Calculations on CsDyCdSe₃ (Cmcm, orthorhombic) with DFT (r2SCAN) yield a density of 5.58 g/cc and an E_hull (compound itself excluded from the hull) of -7 meV/atom. Experimentally, it has a density of 5.755 g/cm³ (orthorhombic, 153 K, X-ray density).

Calculations on Sc₂Zr₃N₅ (I4/mmm, tetragonal) with DFT (r2SCAN) yield a density of 6.11 g/cc, an E_hull (compound itself excluded from the hull) of 14 meV/atom, a cohesive energy per atom of 6.97 eV/atom and a density of states at the Fermi level of 0.23 per eV per atom.

With DFT (r2SCAN), we obtain for AlSi2C2N (Cmc21) a formation energy per atom of -0.66 eV/atom.

With r2SCAN+rVV10, we obtain for (H₃O)HgF₃ (R3c, rhombohedral) a shear elastic modulus of 18 GPa and a tensile modulus of 49 GPa.